HSE06 gives a Pd atom occupying an Al lattice site in 2H-AlN (charge 0, spin 3/2, about C3v symmetry, nucleus: N with 4 Al at 1.89 to 1.91 Å, 3.07 Å from the atom with the most spin) an isotropic ¹⁴N hyperfine coupling a of 1.32 MHz, an axial ¹⁴N hyperfine coupling b (A∥ = a + 2b) of 0.43 MHz, a quadrupole coupling eQVzz/h of ¹⁴N of 0.10 MHz, a net spin on the atom (in its Voronoi cell) of 0.025 electrons, a net s spin on the atom (in its PAW sphere) of 0.002 electrons and a net p spin on the atom (in its PAW sphere) of 0.016 electrons.